[HSE06@PBE] MoSeTe (Cm), sheet, 1 layer (remark: doubtful): ionization energy = 4.9 eV
[optB88-vdW] AlAsInSb (No. 160), S atom occupying an As lattice site, 1-in-7 replacement (remark: doubtful: it includes the strain energy of another functional's geometry): substitution energy E_sub = 0.1 eV
[DFT (PBE)] CaEu(11-20) slab (No. 187), thickness t = 11.7 Å (remark: doubtful): electronic density of states near the Fermi level (within about 0.2 eV) = 1.581 states/eV per atom, spin polarisation near the Fermi level = 33.97 %
[DFT-LDA] GaS, neutral Ga-site vacancy in a sheet, supercell size: 36 atoms (remark: doubtful): electron work function = 6.4 eV